We ran PBEsol (partly with r²SCAN force constants) + T-matrix on Rh on C's site in 3C-SiC (F-43m) (charge +1) (remark: not checked against measurements; the defect's scattering is probably a little low; a weak resonance can come from the cell's size; from a small supercell, whose images affect the defect strongly) and found that its frequency of resonant phonon scattering is 2.8 THz.